DFT-r2SCAN run on NbZrC [P3m1], superlattice with 1/1 periodicity finished: energy of formation = -0.64 eV per atom